Computed values

When V_O with added N near the a-Al2O3/a-InGa3Zn2O8 interface (5.2 Å into the a-Al2O3 from interface 1) is calculated with HSE (remark: one site in one model; a metastable level; includes a wider rearrangement of the stack; this method missed its lab check), the Et − Ev (+4/+3), a-InGa3Zn2O8 is 1.06 eV, the Et − Ev (+3/+2), a-InGa3Zn2O8 is 1.88 eV and the Et − Ev (+2/+1), a-InGa3Zn2O8 is 1.67 eV.
We ran HISS on zinc substituting for hafnium near the interface of amorphous HfO2 on amorphous InGa3Zn2O8 (1.7 Å from interface 1 in a-HfO2, coordinated by 6 O) (remark: one site in one model; a metastable level in HSE06; involves a charge at which the stack's own anions bond to each other; not converged with the cell's size; the same calculation in HSE06 missed its lab check) and found that its Et − Ev (0/-1), a-InGa3Zn2O8 is 3.15 eV.